Computed values

compound & symmetry & method & result \\
\hline
NaMn₂O₄H & P2₁/m & r²SCAN+U+rVV10 & calculated density 4.15 g/cm3; E_hull (compound itself excluded from the hull) 20 meV atom⁻¹ \\
NdAgSe₂ & P-42₁m & r²SCAN+rVV10 & enthalpy of formation -1.41 eV per atom \\
TlIrS2 & R-3m & r²SCAN+rVV10 & computed bandgap energy 0.00 eV \\
1T-Sc₂CCl₂ & - & r²SCAN+rVV10 & bulk elastic modulus 49 GPa \\